Sc₄Pt₂CuZn(112̄0) surface [R3̄m], 4.6 Å film
functional: HISS
computed band-gap energy: 0.00 eV

Ti₆CuTe₂(101̄0) surface [P6̄2m], 12.2 Å film
functional: HSE06
computed band-gap energy: 0.00 eV

Pd₂Ag₅ [C2/c]
functional: r²SCAN
computed band-gap energy: 0.00 eV

IrPtGe₂(001) surface [P2₁/m], 12.4 Å film
functional: HSE06
computed band-gap energy: 0.00 eV

Y₂ZrZn₃ [P3̄m1]
functional: r2SCAN+SOC
computed band-gap energy: 0.00 eV

Co₃Se₄ [C2/m]
functional: PBEsol+DMFT
computed band-gap energy: 0.00 eV

GaAl2PSb2 [Imm2], (100) surface, 10.5 Å film
functional: r²SCAN
computed band-gap energy: 1.03 eV

InGa₂AlP₄(112̄0) surface [P3m1], 9.8 Å film
functional: PBEsol+D3(BJ)
computed band-gap energy: 1.50 eV

ScAgSn [P63mc], (10-10) surface, 7.9 Å film
functional: LDA
computed band-gap energy: 0.00 eV

Sn₃TeSeS₄, 2D slab
functional: GGA-PBEsol
computed band-gap energy: 0.93 eV

In2AlN3 [P-3m1]
functional: HSE06
computed band-gap energy: 2.27 eV

WMoIrAg, (001) slab, about 10 Å thick (on the ordered crystal's own axes), with Nb for the outermost Mo
functional: LDA
computed band-gap energy: 0.00 eV

Al₄Co₄Ni₄CuAg₃ [Immm]
functional: HSE03
remark: doubtful: it relaxed to a cell whose proportions differ from the given one's by over 8%
computed band-gap energy: 0.00 eV

Sn₂PSe₂ [C2/m]
functional: rev-vdW-DF2
computed band-gap energy: 0.00 eV

BeCd₂SeTe₂ [Imm2]
functional: TASK
computed band-gap energy: 2.12 eV

Zr₄GaCo [I422]
functional: HSE06
computed band-gap energy: 0.00 eV

Ga₇Al₃ [C2/m]
functional: r²SCAN
computed band-gap energy: 0.00 eV

Ca3MgIn [Cmcm], (001) surface, 10.9 Å film
functional: HSE12s
computed band-gap energy: 0.00 eV

RhCu4Zn5 [P4/mmm], (110) surface, 4.2 Å film
functional: GGA-PBEsol
computed band-gap energy: 0.00 eV

TaSn2S4Se2 [C2/m], sheet, 1 layer
functional: r2SCAN+D3(BJ)-ATM
computed band-gap energy: 0.00 eV

Ta₇V₆ [R3̄m]
functional: HSE06
computed band-gap energy: 0.00 eV

LiPoO2Br [P21/m], (010) surface, 8.2 Å film
functional: HSE06
computed band-gap energy: 3.86 eV

Pb3SnTe2Se2 [C2/m]
functional: HSE06
computed band-gap energy: 0.65 eV

MgIn2ZnSn2 [Ibam]
functional: vdW-DF3-opt1
computed band-gap energy: 0.00 eV

Bi₃InTe₆(010) surface [Cmc2₁], 7.6 Å film
functional: HSE06
computed band-gap energy: 1.36 eV

Cs₂ThI₆(0001) surface [P3̄m1], 20.5 Å film
functional: HISS
computed band-gap energy: 4.41 eV

Pt4Ni3Sn [I4/mmm], (100) surface, 7.8 Å film
functional: HSE06
computed band-gap energy: 0.00 eV

Mg₄TiPt₅ [P4/mmm]
functional: HSE06
computed band-gap energy: 0.00 eV

IrCo₂Ga(110) surface [F4̄3m], 8.2 Å film
functional: HSE12s
computed band-gap energy: 0.00 eV

NiAuIn2 [P-3m1], (10-10) surface, 10.8 Å film
functional: GGA-PBEsol
computed band-gap energy: 0.00 eV

MgTaRh₂(110) surface [P4/mmm], 10.7 Å film
functional: HSEsol+SOC
computed band-gap energy: 0.00 eV

Zr₅NbB₅ [C2/m]
functional: HSE03
computed band-gap energy: 0.00 eV